Simulation summary

When CuMnO2 (P-1) (-1% strain applied along the [100] axis) is calculated with HSE06, the maximum distance from Mn to its first-shell neighbors is 1.920 Å and the average lateral strain is 0.263 %.
When MnB4 (Immm) (+0.5% (001) biaxial strain) is calculated with PBEsol, the maximum distance from Mn to its first-shell neighbors is 2.185 Å and the strain component in the direction normal to (001) is -0.079 %.